According to HSE, a Ga dangling bond (backed by three N) near the interface of SiO2 on the polar faces of GaN (0.7 Å into the GaN from interface 1, the Ga face, (0001), of GaN against SiO2, total charge 0, reaction: Ga-H → bare Ga + H on a nearby anion) (remark: one path at one site in one model; more than one step, with one saddle converged; not checked against measurements) has a forward energy barrier of 2.50 eV and a reverse energy barrier of 0.60 eV. According to ωB97M-V//r2SCAN+rVV10, W(NtBu)2(NMe2)2 adsorbed on fluorinated bixbyite Y2O3(111), with 3.1 bridging F per nm² (0.52 intact molecules per nm²) (remark: not checked against measurements) has an E_ad (negative values indicate attraction to the surface) of -2.38 eV. At the optB88-vdW on rev-vdW-DF2 geometries level, an ordered monolayer of the carboxylic acid C7H6O2 (R-COOH → RCOO* + ½ H2, R = phenyl) on bare Nb(110) substrate (remark: this kind of calculation missed its lab check; at one density or more, a carboxylate has bent over, and binds through its carbon too) shows a packing density with the lowest energy per molecule among 3.72, 4.34 and 5.21 of 4.34 molecules/nm². At the HSE level, an Al dopant on a Si site neighboring an Al dopant on a Si site in beta-silicon nitride (charge -1, spin 1/2, about Cs symmetry, nucleus: Al with 4 N at 1.81 to 1.87 Å, part of the defect, 1.87 Å from the atom with the most spin, mean of 2 alike) (remark: the isotropic part lacks core polarization) shows a smallest-magnitude principal component of A(²⁷Al) of -22.5 MHz, an aluminum-27 A-tensor principal value ranked second by magnitude of -23.6 MHz and a largest-magnitude principal component of A(²⁷Al) of -24.3 MHz.